Computed values

formula  space group  theory  remark  ΔE<sub>mix</sub> vs. Cmmm TiPt<sub>3</sub>Ag<sub>2</sub> and Cmmm TiPt<sub>3</sub>Cu<sub>2</sub> [meV/atom]
TiPt<sub>3</sub>CuAg intermetallic  Pm, monoclinic  rVV10  doubtful: it includes the strain energy of another functional's geometry  18.87
Ti<sub>2</sub>Pt<sub>6</sub>Cu<sub>3</sub>Ag intermetallic  Cm, monoclinic  rev-vdW-DF2  doubtful: it includes the strain energy of another functional's geometry  14.66